Computed values

compound & symmetry & system & functional & result & expt. \\
\hline
Sr$_3$NbRu$_2$O$_9$ & Cmmm & (001) biaxial strain, ε = -2% & MACE-MPA-0 (machine-learned potential) & volume 13 Å³ per atom & - \\
LaAlSi & I4$_1$md & (001) biaxial strain, ε = +1% & PET-OMat-S (machine-learned potential) & volume 23 Å³ per atom & - \\
titanium nitride (TiN) & P6$_3$/mmc & - & PBE & near-Fermi-level density of states (DOS, window half-width ≈ 0.4 eV) 0.451 states/eV per atom & - \\
CeYCo$_6$B$_4$ & P6/mmm & (0001) biaxial strain, ε = +1.5% & r2SCAN & near-Fermi-level density of states (DOS, window half-width ≈ 0.4 eV) 0.566 states/eV per atom; direction-averaged in-plane stress σ$_{ip}$ (positive for tension) 5.146 GPa & - \\
SnSTe & P$\bar{6}$m2 & - & PBE+D3(BJ) & ρ 6.136 g/cc; average nearest-neighbor distance 2.852 Å; unit-cell edge length a 3.614 Å; c-axis length 13.32 Å; mean distance d$_{avg}$ of the 6 nearest atoms from the Sn site 2.852 Å & - \\
NbMo$_7$N$_8$ & P3m1 & - & MACE-MPA-0 (machine-learned potential) & volume 10 Å³ per atom & - \\
YCd$_4$SbO$_4$ & P4/mmm & lattice fixed to that of YCd$_4$AsO$_4$ & PBE & elastic stiffness constant C$_{44}$ 29.54 GPa; Poisson's ratio from the Hill-averaged bulk and shear moduli 0.357; v$_L$ (polycrystal) 4.505 km/s; v$_t$ (polycrystal) 2.122 km/s; elastic-constant Debye temperature T$_D$ 274.3 K & - \\
2H-copper aluminum oxide & P6$_3$/mmc & (0001) biaxial strain, ε = -1.2% & r2SCAN & total energy per atom referenced to zero strain 3.422 meV/atom; direction-averaged in-plane stress σ$_{ip}$ (positive for tension) -4.729 GPa & - \\
nantokite (copper(I) chloride) & - & - & GFN1-xTB (tight binding) & compression modulus 60 GPa & bulk modulus 39.3 GPa (sphalerite) \\
NbAsP & Cm & - & SevenNet-0 (machine-learned potential) & volume 18 Å³ per atom & - \\
Pt$_5$InAs & P4/mmm & - & r²SCAN+rVV10 & near-Fermi-level density of states (DOS, window half-width ≈ 0.2 eV) 0.169 states/eV per atom & - \\
TiW$_4$Ru$_5$ & P4/mmm & - & WC & calculated band gap 0.0 eV & - \\